First-principles data

With r²SCAN, we obtain for the bcc W(110) / Al-terminated θ-CuAl2(110) junction (listed from the bottom up, matched at 11:4 surface cells, strained by up to 2.3%, each crystal's close-packed rows turned from the last one's by 13°) (remark: this method missed its lab check; an idealized interface; a lower structure may exist) a work of adhesion between the lower W and the upper CuAl₂ of 3.61 J m-2.

With r²SCAN+rVV10, we obtain for the reaction O-H* + Ge2H6 → O-GeH2(GeH3)* + H2 on dried amorphous SiO2, with strained, exposed Si and 1.4 free OH per nm² (1.45 nm² cell) (remark: one patch of a glass that a learned potential made; the slab has a lower form) a length of the new Ge-O bond in the product of 1.79 Å.

With ωB97M(2)//PBE0-D3(BJ), we obtain for the gas-phase reaction Mg(OMe)2 → MgH(OMe) + HCHO (remark: not checked against measurements; the saddle lies below the separated products) a ΔH‡ (298 K), one step of 160.1 kJ/mol.

Calculations on the nearest metal to an H on metal at an O vacancy holding one H (charge -1; with two electrons trapped on metals) in In-Ga-Zn oxide (amorphous, 2:1:1 metal atomic ratio) with LAK ΔSCF on r²SCAN geometries (remark: not checked against measurements; a learned potential made the glass; without the cell's charged background, about 0.2 eV higher per unit of positive charge; most sites may ionize in a larger cell; some sites include a lasting rearrangement of the glass; most sites are probably less stable than at charge +1) yield a mean In 3d core-level binding-energy shift over 4 In sites (relative to the In mean in the defect-free film) of -0.04 eV, a lowest shift in In 3d core-electron binding energy (ΔCEBE) among 4 indium sites, measured from the indium mean in the defect-free film of -0.33 eV, an In 3d core-level binding energy shift relative to the In average in the defect-free film (maximum over 4 sites where the atom is In) of 0.15 eV, a mean Zn 2p core-level binding-energy shift over 6 Zn sites (relative to the Zn mean in the defect-free film) of 0.15 eV, a lowest shift in Zn 2p core-electron binding energy (ΔCEBE) among 6 zinc sites, measured from the zinc mean in the defect-free film of -0.12 eV and a Zn 2p core-level binding energy shift relative to the Zn average in the defect-free film (maximum over 6 sites where the atom is Zn) of 0.29 eV.

Calculations on interstitial O at the Σ5 (310)[001] symmetric tilt grain boundary in CsCl-type NiAl (one solute atom per 0.78 nm²) with PBEsol (remark: not checked against measurements) yield a ΔW_sep per solute atom (Rice-Wang), as-cleaved solute site, negative for embrittlement of -0.17 eV.

With ωB97M-V//ωB97X-D3(BJ), we obtain for the electron-induced ion-pair dissociation of gaseous TeH(CF₃) into CF₃⁺ and TeH⁻ (remark: not checked against measurements) a thermodynamic threshold (T = 0 K) of 9.13 eV.

With r²SCAN ΔSCF on r²SCAN+rVV10 geometries, we obtain for a C atom (in C5O5W; bonded to O and W, and to 3 Rh of the surface) of the adsorbed product of the step W(CO)5* → W(CO)4* + CO* (earlier: W(CO)6 dissociates at its bond to CO) on bare Rh(111) (coverage 1.01 per nm²) (remark: its lab check passed, but had no case like this; the product may have lower forms) a C 1s core-level binding energy (CLBE, Fermi-level reference, aligned to one measured peak) of 285.24 eV.

Calculations on polar orthorhombic (Pca21) ZrO₂ with Y on 12.5% of the cation sites and Mo on 6.25% of the cation sites (fully relaxed (zero stress), one Zr₂₆Y₄Mo₂O₆₄ SQS realization, single ferroelectric domain, Voigt axes 1 ∥ long lattice vector and 3 ∥ P counted from fluorite) with PBEsol (remark: not checked against measurements; uncertain, as one strain is very soft) yield a d33 of -3.2 pm/V, a d31 of -4.6 pm/V, a d32 of -3.1 pm/V, a d15 of -4.6 pm/V and a d24 of 10.3 pm/V.

Calculations on an N atom (bonded to 4 Ga at 1.94 to 1.95 Å; 1.0 Å into the GaN from the interface at the N face (000-1) of GaN) in a stack of Al₀.₂₅Ga₀.₇₅N grown pseudomorphically on GaN(0001) with HSE06 ΔSCF (remark: atoms' shifts narrowly missed their lab check; one small model of the interface; the alloy is an ordered stand-in) yield a ΔE_B(N 1s) referenced to the average line position inside the GaN of -0.05 eV.

With HSE06, we obtain for a hydrogen interstitial in θ-Al₂O₃ (C2/m, monoclinic) (charge 0, spin 1/2, about Cs symmetry, nucleus: Al with 6 O at 1.85 to 2.01 Å, 4.01 Å from the atom with the most spin, mean of 2 alike) (remark: this charge is never the stable one) a quadrupole coupling constant C_Q(²⁷Al) of 3.05 MHz, a η_EFG of 0.73, a spin-up minus spin-down electron count in the atom's Voronoi cell of 0.005 electrons, a s-orbital spin population in the atom's PAW sphere of 0.002 electrons, a p-projected spin magnetization within the atom's PAW sphere of 0.002 electrons and a d-orbital spin population in the atom's PAW sphere of 0.001 electrons.

Calculations on the gas-phase EI fragmentation SiHFClBr + e⁻ → [SiHFBr]⁺ + Cl + 2e⁻ with PBE0-D3(BJ)//ωB97X-D3(BJ) (remark: not checked against measurements) yield a thermodynamic threshold (T = 0 K) of 12.73 eV.

Calculations on ruthenium at the zinc position in zincite (ZnO) (charge +3, spin 1/2, about Cs symmetry, nucleus: Ru with 5 O at 1.77 to 2.08 Å, part of the defect and with the most spin) with PBEsol on HSE06 geometries (remark: not checked against measurements) yield a ¹⁰¹Ru NQCC (eQV_zz/h) of -251 MHz.